Simulation summary

crystal; system; theory; remark; result
(Al2O3)0.667(Y2O3)0.135(TiO2)0.198 glass; -; r²SCAN+rVV10; a learned potential made the glass; "electronic dielectric constant 3.31; static dielectric constant 12.6"
Al0.88Si0.12O1.213N0.231 glass; -; r²SCAN+rVV10; "a learned potential made the glass; this method failed its lab check; its conductivities tend to be low"; "Allen-Feldman thermal conductivity (100 K) 0.538 W/(m K); Allen-Feldman thermal conductivity (150 K) 0.857 W/(m K); Allen-Feldman thermal conductivity (200 K) 1.10 W/(m K); Allen-Feldman thermal conductivity (250 K) 1.29 W/(m K); Allen-Feldman thermal conductivity (400 K) 1.60 W/(m K); Allen-Feldman thermal conductivity (500 K) 1.70 W/(m K)"
O63.64Zr18.18Al18.18 glass; electrons trapped by the film itself; HSE06; "this method missed its lab check; a learned potential made the glass"; "standard deviation over sites of the vertical level above valence band (charge -1 to 0) 0.20 eV; standard deviation over sites of the vertical level above valence band (charge -2 to -1) 0.44 eV"
(La2O3)0.653(ZrO2)0.347 glass; -; r²SCAN+rVV10; a learned potential made the glass; "harmonic heat capacity (500 K) 0.393 J/(g K); harmonic heat capacity (600 K) 0.401 J/(g K)"
O60Y40 glass; interstitial Na, average over sites; r2SCAN; "the same calculation in HSE06 failed its lab check; a learned potential made the glass"; transition level above valence band (+1/0) 3.84 eV
(Al2O3)0.386(Y2O3)0.189(HfO2)0.283(ZrO2)0.142 glass; -; r²SCAN+rVV10; a learned potential made the glass; "mean Born charge (Al) 2.81 e; mean Born charge (Hf) 4.55 e; mean Born charge (O) -2.16 e; mean Born charge (Y) 3.77 e; mean Born charge (Zr) 4.70 e"
O63.64La18.18Hf18.18 glass; interstitial Ag, average over sites; HSE06; "this method missed its lab check; a learned potential made the glass"; "vertical level above valence band (charge 0 to -1) 4.72 eV; vertical level below conduction band (charge 0 to -1) 0.61 eV; vertical level above valence band (charge -1 to 0) 2.36 eV; vertical level below conduction band (charge -1 to 0) 2.97 eV"
an amorphous solid of 66.7% SiO2, 33.3% PbO by moles; -; r²SCAN+rVV10; a learned potential made the glass; density 4.50 g/cm³
(La2O3)0.89(Al2O3)0.11 glass; -; r²SCAN+rVV10; "a learned potential made the glass; this method failed its lab check; its conductivities tend to be low"; "Allen-Feldman thermal conductivity (100 K) 0.437 W/(m K); Allen-Feldman thermal conductivity (150 K) 0.562 W/(m K); Allen-Feldman thermal conductivity (200 K) 0.638 W/(m K); Allen-Feldman thermal conductivity (250 K) 0.686 W/(m K); Allen-Feldman thermal conductivity (400 K) 0.753 W/(m K); Allen-Feldman thermal conductivity (500 K) 0.772 W/(m K)"
Si58H42 glass (2.048 g/cm3); -; r²SCAN+rVV10; a learned potential made the glass; "mean Born charge (H) -0.60 e; mean Born charge (Si) 0.44 e"
(Ta2O5)0.537(Nb2O5)0.315(TiO2)0.148 glass; -; r²SCAN+rVV10; a learned potential made the glass; "density 6.067 g/cm³; Young's modulus 81.947 GPa; mean coordination of the cations 5.576; mean bond length 1.952 Å; formation energy -2.967 eV/atom"
In2O3–SnO2–ZnO glass (49.3 mol% In2O3, 25.4 mol% SnO2, 25.4 mol% ZnO); -; r²SCAN+rVV10; a learned potential made the glass; "density 6.741 g/cm³; Young's modulus 114.322 GPa; mean coordination of the cations 5.544; mean bond length 2.126 Å; formation energy -1.757 eV/atom"
amorphous Si84Mg16 oxynitride with 30% N; -; r²SCAN+rVV10; "a learned potential made the glass; this method failed its lab check; its conductivities tend to be low"; "Allen-Feldman thermal conductivity (100 K) 0.467 W/(m K); Allen-Feldman thermal conductivity (150 K) 0.702 W/(m K); Allen-Feldman thermal conductivity (200 K) 0.875 W/(m K); Allen-Feldman thermal conductivity (250 K) 1.00 W/(m K); Allen-Feldman thermal conductivity (400 K) 1.23 W/(m K); Allen-Feldman thermal conductivity (500 K) 1.31 W/(m K)"
(In2O3)0.333(MgO)0.4(WO3)0.267 glass; -; r²SCAN+rVV10; a learned potential made the glass; "harmonic heat capacity (500 K) 0.462 J/(g K); harmonic heat capacity (600 K) 0.477 J/(g K)"
Te70Ge30 glass; -; r²SCAN+D3; a learned potential made the glass; formation energy 0.059 eV/atom
(SiO2)0.864(P2O5)0.136 glass; -; r²SCAN with HSE06's shift; a learned potential made the glass; "calculated Tauc gap 8.030 eV; refractive index at 633 nm 1.485"
(ZrO2)0.771(Nb2O5)0.117(GeO2)0.056(TeO2)0.056 glass; -; r²SCAN+rVV10; "a learned potential made the glass; this method failed its lab check; its conductivities tend to be low"; "Allen-Feldman thermal conductivity (100 K) 0.457 W/(m K); Allen-Feldman thermal conductivity (150 K) 0.649 W/(m K); Allen-Feldman thermal conductivity (200 K) 0.786 W/(m K); Allen-Feldman thermal conductivity (250 K) 0.883 W/(m K); Allen-Feldman thermal conductivity (400 K) 1.04 W/(m K); Allen-Feldman thermal conductivity (500 K) 1.09 W/(m K)"
Si5As18Te13.1Se63.9 glass (at.%); -; HSE06; a learned potential made the glass; calculated gap without tail states 2.043 eV
amorphous Hf75Ti25 oxide; -; r²SCAN with HSE06's shift; a learned potential made the glass; "calculated Tauc gap 4.275 eV; refractive index at 633 nm 2.168"
Te70Sb30 glass; -; r²SCAN+rVV10; a learned potential made the glass; "harmonic heat capacity (500 K) 0.197 J/(g K); harmonic heat capacity (600 K) 0.197 J/(g K)"
amorphous Sn54Zn31Zr8In7 oxide; -; r²SCAN+rVV10; a learned potential made the glass; "mean Born charge (In) 3.33 e; mean Born charge (O) -2.13 e; mean Born charge (Sn) 4.05 e; mean Born charge (Zn) 2.23 e; mean Born charge (Zr) 5.06 e"
amorphous Zr51La26Ti12Si11 oxide; -; r²SCAN+rVV10; a learned potential made the glass; "harmonic heat capacity (100 K) 0.184 J/(g K); harmonic heat capacity (150 K) 0.279 J/(g K); harmonic heat capacity (200 K) 0.351 J/(g K); harmonic heat capacity (250 K) 0.405 J/(g K); harmonic heat capacity (300 K) 0.444 J/(g K); harmonic heat capacity (400 K) 0.494 J/(g K)"
O60La40 glass; Tl atom occupying a La site, average over sites; HSE06; "this method missed its lab check; a learned potential made the glass"; "vertical level above valence band (charge +1 to 0) 2.32 eV; vertical level below conduction band (charge +1 to 0) 2.43 eV; vertical level above valence band (charge 0 to -1) 4.26 eV; vertical level below conduction band (charge 0 to -1) 0.50 eV; vertical level above valence band (charge -1 to 0) 0.89 eV; vertical level below conduction band (charge -1 to 0) 3.87 eV"
Si0.86Ca0.14O0.589N0.847 glass; -; r²SCAN+rVV10; "a learned potential made the glass; this method failed its lab check; its conductivities tend to be low"; "Allen-Feldman thermal conductivity at 300 K 1.07 W/(m K); thermal diffusivity at 300 K 0.544 mm²/s"